We ran r2SCAN on an O atom (bonded to 1 In and 2 Ga; 3.31 Å from the defect) at an O vacancy (charge 0; the missing O was bonded to 2 Ga and 1 Zn; nearest metals Ga at 2.3 Å, Zn at 2.7 Å, Ga at 3.1 Å, Ga at 3.2 Å and Zn at 3.5 Å) in amorphous InGaZnO4 (remark: not checked against measurements; a learned potential made the glass; includes a lasting rearrangement of the glass; with the core hole its sign may differ) and found that its initial-state ΔBE(O 1s) vs. the O mean in the defect-free film is -0.35 eV and its change in the atom's initial-state O 1s binding energy on introducing the defect is -0.23 eV.

When one Cl2 molecule in densified amorphous SiO2 (at one cell's lowest site, centred 2.53 Å from the nearest atom of the undisturbed glass, closest contact Cl to O 2.89 Å, at rest) is calculated with r2SCAN+rVV10 (remark: the glass is a bond-switching model; for the intact gas, which may also react with the glass), the guest harm. vib. freq. (highest, glass fixed) is 560 1/cm, the 2nd highest harmonic frequency of the guest (host atoms fixed) is 160 1/cm, the rigid-host harmonic frequency ω of guest mode 3 (in descending order of frequency) is 130 1/cm, the 4th highest harmonic frequency of the guest (host atoms fixed) is 110 1/cm, the 5th highest harmonic frequency of the guest (host atoms fixed) is 90 1/cm and the 6th highest harmonic frequency of the guest (host atoms fixed) is 80 1/cm.